Computed values

We ran DFT (r2SCAN) on MnFeSn4 in P4/m and found that its formation energy is 0.07 eV per atom.
When K2MnO2 in Ibam is calculated with DFT (r2SCAN), the largest atomic moment is 3.79 μB, the magnetisation is 0.00 T and the lead of parallel spins over the best other order is -217 meV per magnetic atom.